## Pd5HgSb (P4/mmm, no. 123), (1 1 1) facet
DFT (r2SCAN) results
work function φ: 4.73 eV

## Ti16Ga8Ge16Si8H (Pmm2, no. 25), no spin
DFT (r2SCAN) results
atomic volume: 15.2 Å³/atom

## InSiTe3 (P6_3/mcm, no. 193)
r2SCAN+rVV10 results
mass per unit volume: 5.05 g/cm^3
energy relative to competing phases: 32 meV atom⁻¹
E_coh per atom: 3.26 eV/atom

## CuIn2PSe2 (I-4m2)
r2SCAN+rVV10 results
computed Eg: 0.12 eV

## K2Pt2Sn (C2/c)
r2SCAN+rVV10 results
formation energy: -0.35 eV/atom

## SiTe (R3m)
r2SCAN+rVV10 results
shear modulus: 39 GPa
modulus of elasticity in tension: 91 GPa

## Pb15Zr16TiO48 (P1, no. 1)
DFT (r2SCAN) results
formation energy: -2.73 eV/atom

## Ni2Pt7 (P-31m, no. 162)
DFT (r2SCAN) results
computed Eg: 0.00 eV

## Sr7CdTi6Ir2O24 (P2)
hybrid DFT (HSE06) results
mass per unit volume: 6.28 g/cm^3
energy relative to competing phases: 27 meV atom⁻¹

## AgHg2InS4 (I-4, no. 82)
the study of doping limits (r2SCAN+rVV10, against HSE06's band edges) results
p-type pinning energy relative to the VBM: 0.67 eV
E_CBM − E_pin for n-type doping: -0.15 eV
max(n-type doping limit below CBM, p-type doping limit above VBM): 0.67 eV

## PdSi7O16 (C2, no. 5)
DFT (r2SCAN) results
K0: 37 GPa

## CuC2N3 (Cmcm), (110) surface
the study of adsorption in HSE06 (starting from r2SCAN+rVV10's structures) results
adsorption energy E_ads of H at the HSE06 level: 0.66 eV

## RuIr2 (P-3m1, no. 164)
DFT (r2SCAN) results
spin polarization of the current (negative for minority spin): 0.00 %
min. plasma freq. over all directions: 8.34 eV
maximum plasma frequency over all directions: 10.07 eV
bulk resistivity times mean free path, ρ0λ: 4.2 10⁻¹⁶ Ω m²
minimum ρλ over the transport axes: 3.8 10⁻¹⁶ Ω m²
worst-axis ρλ product: 5.4 10⁻¹⁶ Ω m²

## tetragonal garnet calcium metagermanate, (0 0 1) facet
DFT (r2SCAN) results
remark: may be polar
γ_surf: 1.38 J/m^2

## HP-clinoenstatite magnesium metasilicate
r2SCAN+U results
formation energy: -3.15 eV/atom
lab value: MgSiO3 (enstatite, Pbca): formation enthalpy -1545.6 kJ/mol (298.15 K)

## Cu8Mg4Ge4SbTe15 (Cm, no. 8), (3 0 -1) facet
DFT (r2SCAN) results
γ_surf: 0.39 J/m^2